Simulation summary

adsorbed SiClOC(CH3)(CHC(CH3)(O)) on NiSi2(111) with Si termination
functional: r2SCAN+rVV10//rev-vdW-DF2
remark: the same calculation in rev-vdW-DF2 missed its lab check
formation energy (against CH4(g), H2O(g), SiH4(g), HCl(g) and H2(g)): 2.82 eV

O interstitial in amorphous InGaZnO4 (cooling rate 3 K/ps), at a site where it rests at charge 0 as a peroxide ion, with O bonded to Ga at 1.98 Å, In at 2.13 Å, and O bonded to Zn at 2.01 Å, In at 2.23 Å, Fermi level at the conduction band minimum, against ½O2
functional: HISS
remark: a learned potential made the glass; not checked against measurements, and a related check on crystals missed; one site in one model
formation energy (charge 0): 1.19 eV
formation energy (charge -2): -1.46 eV

RuO3(OH) on the (10-11) surface of ruthenium
functional: rev-vdW-DF2
remark: this method missed its lab check; a bond is so stretched that an adsorbate may be little more than its pieces
formation energy (against Ru(s), H2O(g) and H2(g)): -0.26 eV

CH3C(CH)OH/RhAl(110) with mixed Al/Rh termination
functional: r2SCAN+rVV10//rev-vdW-DF2
remark: the same calculation in rev-vdW-DF2 missed its lab check
formation energy (against CH4(g), H2O(g) and H2(g)): 2.91 eV

cyclo[C(CH2CH3)CH2CH2CHCH]* on Si-terminated CoSi2(111)
functional: r2SCAN+rVV10//rev-vdW-DF2
remark: the same calculation in rev-vdW-DF2 missed its lab check
formation energy (against CH4(g) and H2(g)): 6.12 eV

amorphous Ga2O3 with one O atom replaced by F, O site, d(Ga–O) = 1.85, 1.85, 1.96 Å in the defect-free cell, E_F = E_CBM, chemical potentials from ½F2 and ½O2
functional: DD-PBE0
remark: a learned potential made the glass; not checked against measurements; one site in one model
formation energy (charge +1): 0.19 eV

SiH2Cl(ads) on NbSi2(10-12) with Si termination
functional: rev-vdW-DF2
remark: this method missed its lab check
formation energy (against SiH4(g), HCl(g) and H2(g)): -1.79 eV

interstitial F in amorphous In-Ga-Zn-O with an In:Ga:Zn atomic ratio of 1:1:2, site where it relaxes to a fluoride ion in the -1 charge state, d(F–Zn) = 2.10 Å, d(F–In) = 2.20, 2.44 Å, E_F = E_C, μ_F = ½E(F2)
functional: HSE06 (relaxed in HSE06)
remark: a learned potential made the glass; not checked against measurements; one site in one model
formation energy (charge -1): -3.40 eV

H atom adsorbed on Rh(111) at a H precoverage of 5.1 nm⁻², in-plane cell area 1.57 nm²
functional: optB88-vdW//rev-vdW-DF2
remark: the same calculation in rev-vdW-DF2 missed its lab check on clean surfaces
formation energy (against H2(g)): -0.44 eV

CHCHC adsorbed on Co/Si-terminated CoSi(100) precovered with 16.2 Si per nm², 1.17 nm² cell
functional: rev-vdW-DF2
remark: this method missed its lab check on clean surfaces; the surface itself rearranges; the layer rearranges into a lower form than its reference; the layer is metastable
formation energy (against CH4(g) and H2(g)): 2.84 eV
change in adsorption energy from the clean surface (positive if weaker): -0.86 eV

CH2C on Ir(111) with 3.9 preadsorbed I atoms per nm², in-plane cell area 1.03 nm²
functional: RPBE//rev-vdW-DF2
remark: the same calculation in rev-vdW-DF2 missed its lab check on clean surfaces
formation energy (against CH4(g) and H2(g)): 2.63 eV
change in adsorption energy from the clean surface (positive if weaker): 0.54 eV

H interstitial near the amorphous Al2O3/amorphous InGaZn4O7 interface, 3.9 Å from interface 1 in a-Al2O3, bonded to 1 O for q = +1 and to 2 Al for q = -1, E_F at the VBM of a-InGaZn4O7, relative to H2 molecules
functional: HSE06
remark: one site in one model; not checked against measurements
formation energy (charge +1): -2.98 eV
formation energy (charge 0): 2.56 eV
formation energy (charge -1): 4.34 eV